We ran r2SCAN meta-GGA on an In atom (bonded to 6 O; 3.30 Å from the defect) at interstitial H (charge +1; as a hydroxyl; nearest metals In at 2.6 Å, In at 2.7 Å, In at 2.7 Å, Zn at 2.8 Å and In at 2.9 Å) in amorphous In-Zn-O with In:Zn = 2:1 (remark: such values missed their lab check, which had only other elements; a learned potential made the glass; includes a lasting rearrangement of the glass) and found that its C_Q(¹¹⁵In) is 182 MHz and its electric field gradient asymmetry parameter is 0.51.